Crystal	Case	Theory	Remark	Titanium–sulfur distance (centre to ligand) [angstrom]	Angle between two Ti–S bonds [°]
gaseous Ti(SH)2⁻	doublet, anion of: bis(sulfanyl)titanium	ωB97X-D3(BJ)	a ground state's spin is unsure	2.331	167